We ran GGA-PBEsol on tetragonal Sr2Ni3P4 [P-4m2] and found that its formation energy from the elements is -0.82 eV/atom.